Ag2ZnSiO4 (Pc), Ir substituting for Ag (site 2 of 2), 1 in 8
functional: r2SCAN+D3(BJ)
calculated largest eigenvalue gap in the neighborhood of the Fermi level: 0.659 eV
calculated energy separation between the highest filled and lowest empty states: 0.659 eV

Sr4Ca3, (110) film, about 10 Å thick ({110} on the underlying cubic axes), with Y for the outermost Ca
functional: r²SCAN
WF: 2.7 eV

La$_{2}$Ir$_{2}$Pt$_{2}$P$_{3}$ (I$\bar{4}$m2), neutral vacant Pt site, 36-atom supercell, referenced to the pure elements
functional: HSE06
remark: doubtful: it includes the strain energy of another functional's geometry
energy of formation: 2.1 eV

RhPtSi (F-43m), Fe substituting for Pt, 1 in 8
functional: PET-OMat-S (machine-learned potential)
substitutional energy: 1.5 eV

MgYHgTl (F-43m), (110) surface, 12.7 Å film
functional: r²SCAN
remark: doubtful: it includes the strain energy of another functional's geometry
γ$_{surf}$: 0.7 J/m2

Pt$_{4}$Ni$_{4}$Ge$_{5}$Si$_{3}$ (Cm), Ni-site Fe (next to 3 Ge and 3 Si), 1 out of 8
functional: r²SCAN
near-Fermi-level density of states (DOS, window half-width ≈ 0.4 eV): 0.301 states/eV per atom

YScPd$_{2}$Ga$_{2}$ (P$\bar{3}$m1)
functional: PET-OMat-S (machine-learned potential)
enthalpy of formation: -0.9 eV/atom

CuSn$_{2}$(0 0 1) surface (Pnma), film thickness 17.6 Å
functional: r²SCAN
γ$_{surf}$: 0.4 J/m2

BiTe$_{2}$ (C2/m), 2D sheet, number of layers: 2
functional: HSE06+D3(BJ)
calculated lowest direct band-gap energy E$_{dir}$: 1.298 eV
hole conductivity effective mass (directional harmonic mean): 0.189 m_e

Ga$_{2}$TeSe (Pnma)
functional: r2SCAN+D3(BJ)
mean atomic volume: 28 Å³ per atom

Sc2HfSiO7 (Cm), neutral O vacancy (site 5 of 5), 44-atom cell
functional: GW (G₀W₀@PBEsol)
calculated energy separation between the highest filled and lowest empty states: 3.491 eV

CrGaSe$_{3}$ (Cmc2$_{1}$), 2D sheet, 1L
functional: LDA
total magnetic moment per atom: 0.6 Bohr magnetons per atom

B11 TiAu(1 0 0) surface (P4/nmm), film thickness 9.9 Å
functional: r2SCAN+SOC
WF: 3.7 eV

Nb$_{4}$W$_{2}$Mo$_{3}$ (P$\bar{3}$m1)
functional: PBEsol
remark: doubtful: the average over energy may be far from the value at the Fermi level itself, and can even change the other way
near-Fermi-level density of states (DOS, window half-width ≈ 0.4 eV): 0.561 states/eV per atom

LaSnO(1 0 0) surface (P4/nmm), film thickness 4.0 Å
functional: PBEsol
WF: 3.3 eV

In2Al3O8 (C2/m)
functional: rMS-RPBEl
near-Fermi-level density of states (DOS, window half-width ≈ 0.4 eV): 0.538 states/eV per atom